First-principles data

## Sr2TaNbN2O4 (P4cc)
PBEsol results
average electron effective mass: 0.52 m_e

## TiMo7 (Cmmm)
r2SCAN results
DOS near EF (about ±0.2 eV): 0.673 states/eV per atom

## CuAs2PtO6 (R3)
PBEsol results
DOS near EF (about ±0.2 eV): 0.476 states/eV per atom
spin polarization near EF: -62.40 %
largest atomic spin magnetic moment: 0.489 μB

## CoNi2AuIn2 (P-4m2)
LDA results
remark: not the ground state
net magnetization: 0.22 μB per atom

## Ba3In2P4 (C2/c)
HLE16 results
calculated smallest direct gap: 1.993 eV

## Sb2AlNAs2 (P-3m1)
r2SCAN results
formation energy: 0.31 eV per atom

## TiIrGa (P63/mmc)
PBEsol results
mean atomic volume: 14.4 Å^3/atom

## TaW3Te8 (P-6m2)
LDA results
remark: doubtful
DOS near EF (about ±0.4 eV): 0.272 states/eV per atom